With r2SCAN meta-GGA, we obtain for SnAlF<sub>5</sub> in Immm an electron effective mass m<sub>e</sub>* along the b direction of 0.62 m_e, an effective electron mass in the a direction of 0.63 m_e and an electron effective mass along the c axis of 1.8 m_e. With r2SCAN meta-GGA, we obtain for Pd<sub>7</sub>Li in Fm-3m a second-order elastic constant C<sub>11</sub> of 206 GPa, a second-order elastic constant C<sub>12</sub> of 138 GPa and a second-order elastic constant C<sub>44</sub> of 84.0 GPa.